First-principles data

Crystal  Symmetry  Method  Remark  E_form [eV atom⁻¹]  measured
VTiGe  I4/mmm  TPSS  doubtful: it includes the strain energy of another functional's geometry  -0.63  -
SbRh₃  Pm3̄m  r2SCAN meta-GGA  -  -0.27  -
SnAu₂BaS₂Se₂  C2  optB88-vdW  doubtful: it includes the strain energy of another functional's geometry  -0.79  -
scheelite-type VYO₄  -  SOGGA  -  -3.03  -
AlB2-type VB2  P6/mmm  r2SCAN meta-GGA  -  -0.77  formation enthalpy -203.9 kJ/mol (hexagonal)
NbY₆O₁₂  R3̄  rMS-RPBEl  doubtful: it includes the strain energy of another functional's geometry  -3.22  -
Zr2TaSi2  P4/mbm  mBEEF  -  -0.81  -
RuY  P6₃/mmc  optPBE-vdW  -  -0.31  -
AgYSr₂S₄  P2/m  optB88-vdW  -  -1.92  -
Na2HgBr4  Cmmm  GGA-PBEsol  -  -1.21  -
Cd₃MgS₂Te₂  Cm  vdW-DF3-opt1  -  -0.72  -
Sn5Ge4Pb3  P3m1  HSE06 hybrid DFT  doubtful: it includes the strain energy of another functional's geometry  0.17  -
HgAuCuSiSe₄  I4̄  BEEF-vdW  -  -0.17  -
AlGa₂Zr  I4̄m2  HSE06 hybrid DFT  -  -0.56  -
Zn₂ZrGe  P4/mmm  PET-MAD-S 1.6 (machine-learned potential)  -  -0.47  -
In₃Ir₂  P3̄m1  MS-PBEl  -  -0.10  -
SrCo2Ga2  I4/mmm  SevenNet-0 (machine-learned potential)  -  -0.23  -
In₂Na₂TeSe₃  C2  HSE06 hybrid DFT  -  -0.89  -
Li2ZnSiS2Se2  C2  r2SCAN+SOC  -  -1.07  -
ZrHfCTe  P6̄m2  MS-B86bl  -  -0.95  -
PbZn₂SiSbP₃  P1  rev-vdW-DF2  doubtful: it includes the strain energy of another functional's geometry  -0.04  -
SnZnCu₂SeS₃  Cm  r2SCAN meta-GGA  -  -0.55  -
Mn2CoIn  F-43m  optB88-vdW  not the ground state  0.27  -
BeB₂C₂  Pnnm  GGA-PBEsol  -  0.02  -